Simulation summary

ωB97M-V//ωB97X-D3(BJ) run on gas-phase dissociation HMe-amd⁺ → Me-amd⁺ (rearranged) + H, parent molecule: N,N'-dimethylacetamidine (remark: not checked against measurements) finished: dissociation energy at 0 K = 4.37 eV
ωB97M-V//ωB97X-D3(BJ) run on gas-phase dissociation Hf(OEt)2⁺ → Hf(OEt) + OEt⁺ (rearranged) (remark: not checked against measurements) finished: dissociation energy at 0 K = 5.17 eV